Computed values

lone Hf ad-atom on W(211) by transition-state theory on PBEsol (remark: the same calculation in r2SCAN+rVV10 missed its lab check on barriers) → rate per path of hopping in the second easiest direction (25 °C) 7.6e-37 s⁻¹, rate per path of hopping in the second easiest direction (100 °C) 4.5e-27 s⁻¹, rate per path of hopping in the second easiest direction (250 °C) 6.1e-16 s⁻¹, rate per path of hopping in the second easiest direction (400 °C) 9.1e-10 s⁻¹
Bi adatom on bare GaAs(110) by transition-state theory on HSE06//r2SCAN+rVV10 with r2SCAN+rVV10's prefactor (remark: the same calculation in r2SCAN+rVV10 missed its lab check on barriers) → rate per path of hopping in the second easiest direction (25 °C) 4.2e-08 s⁻¹, rate per path of hopping in the second easiest direction (100 °C) 0.00040 s⁻¹, rate per path of hopping in the second easiest direction (250 °C) 13 s⁻¹, rate per path of hopping in the second easiest direction (400 °C) 4400 s⁻¹
isolated Cl adatom on the clean p(2×2) buckled-dimer Si(100) surface by transition-state theory on rev-vdW-DF2 with r2SCAN+rVV10's prefactor (remark: the same calculation in r2SCAN+rVV10 missed its lab check on barriers; the search for paths was incomplete) → rate per path of hopping in the second easiest direction (25 °C) 1.4e-08 s⁻¹, rate per path of hopping in the second easiest direction (100 °C) 0.00019 s⁻¹, rate per path of hopping in the second easiest direction (250 °C) 9.4 s⁻¹, rate per path of hopping in the second easiest direction (400 °C) 3800 s⁻¹
lone Y ad-atom on Ru(10-10) by transition-state theory on RPBE with PBEsol's prefactor (remark: the same calculation in r2SCAN+rVV10 missed its lab check on barriers; the program warned about an electronic state; the slab's magnetism may be an artefact) → rate per path of hopping in the second easiest direction (25 °C) 2.3e-06 s⁻¹, rate per path of hopping in the second easiest direction (100 °C) 0.0081 s⁻¹, rate per path of hopping in the second easiest direction (250 °C) 90 s⁻¹, rate per path of hopping in the second easiest direction (400 °C) 16000 s⁻¹
lone Cu adatom on the Ni-alloyed Al(111) surface, with Ni in 25% of top-layer sites by transition-state theory on RPBE (remark: not checked against measurements; the adatom is only metastable, as it can enter the surface; the search for paths was incomplete; a lower route may have been missed; a lower site may have been missed; the adatom is metastable, as it's lower once it enters or rearranges the surface; the clean slab's structure differs between functionals; the added element's arrangement is assumed; the prefactor is assumed, and may be tenfold off) → rate per path of hopping in the second easiest direction (25 °C) 3.9e-14 s⁻¹, rate per path of hopping in the second easiest direction (100 °C) 9e-09 s⁻¹, rate per path of hopping in the second easiest direction (250 °C) 0.013 s⁻¹, rate per path of hopping in the second easiest direction (400 °C) 35 s⁻¹
lone Ni ad-atom on Ag(110) by transition-state theory on PBEsol with r2SCAN+rVV10's prefactor (remark: the same calculation in r2SCAN+rVV10 missed its lab check on barriers; the adatom is metastable, as it's lower once it enters or rearranges the surface) → rate per path of hopping in the second easiest direction (25 °C) 1.7e-15 s⁻¹, rate per path of hopping in the second easiest direction (100 °C) 5.3e-10 s⁻¹, rate per path of hopping in the second easiest direction (250 °C) 0.00094 s⁻¹, rate per path of hopping in the second easiest direction (400 °C) 2.8 s⁻¹
S single adatom on wurtzite-structure ZnO (10-10), no adsorbates by transition-state theory on HSE06//r2SCAN+rVV10 with r2SCAN+rVV10's prefactor (remark: the same calculation in r2SCAN+rVV10 missed its lab check on barriers; assumes that the spin changes freely along the path) → rate per path of hopping in the second easiest direction (25 °C) 7.3e-21 s⁻¹, rate per path of hopping in the second easiest direction (100 °C) 3.3e-14 s⁻¹, rate per path of hopping in the second easiest direction (250 °C) 1.3e-06 s⁻¹, rate per path of hopping in the second easiest direction (400 °C) 0.020 s⁻¹
lone Sn ad-atom on Mo(211) by transition-state theory on RPBE with r2SCAN+rVV10's prefactor (remark: the same calculation in r2SCAN+rVV10 missed its lab check on barriers) → rate per path of hopping in the second easiest direction (25 °C) 3.4e-12 s⁻¹, rate per path of hopping in the second easiest direction (100 °C) 2.2e-07 s⁻¹, rate per path of hopping in the second easiest direction (250 °C) 0.066 s⁻¹, rate per path of hopping in the second easiest direction (400 °C) 71 s⁻¹